Simulation summary

compound & symmetry & theory & 4d orbital population per Nb atom (occupied states) & mean energy of the filled niobium 4d states measured from the Fermi level [eV] & 3d orbital population per Fe atom (occupied states) & mean energy of the filled iron 3d states measured from the Fermi level [eV] & 4s orbital population per Ge atom (occupied states) & mean energy of the filled germanium 4s states measured from the Fermi level [eV] \\
\hline
Nb$_{2}$FeGe$_{2}$ & C2/m & DFT-r2SCAN & 4.3 & -2.58 & 6.9 & -2.36 & 1.3 & -9.95 \\